First-principles data

DFT (r2SCAN) predicts that MnAl6Pb2 (space group P-62m) has a theoretical band gap of 0.00 eV.

DFT (PBEsol) predicts that orthorhombic MnNi3Pt2 (space group Pmmm, No. 47) (under an applied pressure of 4 GPa) has a theoretical band gap of 0.00 eV.